{"formula": "Cu2ZnSiSe3S", "sg": "Cm", "xc": "DFT-r2SCAN", "bulk modulus B0 [GPa]": 76}
{"formula": "Ag2InGaTe2Se2", "sg": "C2", "xc": "DFT-r2SCAN", "bulk modulus B0 [GPa]": 47}
{"formula": "La5Mo4O16", "sg": "P1", "xc": "r²SCAN+U", "bulk modulus B0 [GPa]": 139}
{"formula": "SrSn3S4", "sg": "Pm", "xc": "DFT-r2SCAN", "bulk modulus B0 [GPa]": 37}
{"formula": "Al5P3Se3", "sg": "Pmm2", "xc": "r²SCAN+rVV10", "bulk modulus B0 [GPa]": 63}
{"formula": "Cs2NaAlF6", "sg": "Fm-3m", "xc": "DFT-r2SCAN", "bulk modulus B0 [GPa]": 44}
{"formula": "ZnAlSbTe", "sg": "Pmn2_1", "xc": "r²SCAN+rVV10", "bulk modulus B0 [GPa]": 54}
{"formula": "CaLaFeSbO6", "sg": "P1", "xc": "r²SCAN+U", "bulk modulus B0 [GPa]": 147}
{"formula": "Li9V5Si2O16", "sg": "P-1", "xc": "r²SCAN+U", "bulk modulus B0 [GPa]": 129}
{"formula": "Cu2CoO4", "sg": "Fd-3m", "xc": "DFT-r2SCAN", "bulk modulus B0 [GPa]": 193}
{"formula": "YFe6Ga6", "sg": "Immm", "xc": "DFT-r2SCAN", "bulk modulus B0 [GPa]": 124}
{"formula": "YTiB4", "sg": "Pbam", "xc": "DFT-r2SCAN", "bulk modulus B0 [GPa]": 194}
{"formula": "Sc4Ir3", "sg": "R-3m", "xc": "DFT-r2SCAN", "bulk modulus B0 [GPa]": 137}
{"formula": "CaSiO3", "sg": "P21/c", "expt.": "CaSiO3 (perovskite, Pm-3m): bulk modulus 236 GPa (X-ray diffraction compression)", "xc": "DFT-r2SCAN", "bulk modulus B0 [GPa]": 99}
{"formula": "Ti2ZnB2", "sg": "Cmmm", "xc": "DFT-r2SCAN", "bulk modulus B0 [GPa]": 177}
{"formula": "NiS3O9", "sg": "Cc", "xc": "r²SCAN+U", "bulk modulus B0 [GPa]": 30}
{"formula": "ScGa3N4", "sg": "Cm", "xc": "DFT-r2SCAN", "bulk modulus B0 [GPa]": 178}
{"formula": "La2Au17", "sg": "R-3m", "xc": "DFT-r2SCAN", "bulk modulus B0 [GPa]": 129}
{"formula": "Y3Ni4As4", "sg": "Immm", "xc": "DFT-r2SCAN", "bulk modulus B0 [GPa]": 122}
{"formula": "Li2Fe2Si3O10", "sg": "P1", "xc": "r²SCAN+U", "bulk modulus B0 [GPa]": 65}
{"formula": "Heusler Co2MnGa", "sg": "Fm-3m", "xc": "DFT-r2SCAN", "bulk modulus B0 [GPa]": 192}
{"formula": "FeAlSi", "sg": "Fddd", "xc": "DFT-r2SCAN", "bulk modulus B0 [GPa]": 143}
{"formula": "CsErSe2", "sg": "R-3m", "xc": "r²SCAN+rVV10", "bulk modulus B0 [GPa]": 42}
{"formula": "K2PbF4", "sg": "P2_1/c", "xc": "DFT-r2SCAN", "bulk modulus B0 [GPa]": 26}
{"formula": "Nb6PdPt", "sg": "Pm-3", "xc": "DFT-PBEsol", "bulk modulus B0 [GPa]": 213}
{"formula": "SrMn2F6", "sg": "Pbcn", "xc": "r²SCAN+U", "bulk modulus B0 [GPa]": 72}
{"formula": "Zr2Rh5Ga", "sg": "Pbam", "xc": "DFT-r2SCAN", "bulk modulus B0 [GPa]": 213}
{"formula": "α-LiAlH4", "xc": "DFT-r2SCAN", "bulk modulus B0 [GPa]": 15}
{"formula": "Sr2ZnN2", "sg": "I4/mmm", "xc": "r²SCAN+rVV10", "bulk modulus B0 [GPa]": 75}
{"formula": "Sb8S3", "sg": "R-3m", "xc": "r²SCAN+rVV10", "bulk modulus B0 [GPa]": 38}
{"formula": "half-Heusler HfIrBi", "xc": "r²SCAN+rVV10", "bulk modulus B0 [GPa]": 156}
{"formula": "AsSeI", "sg": "P21/c", "xc": "r²SCAN+rVV10", "bulk modulus B0 [GPa]": 15}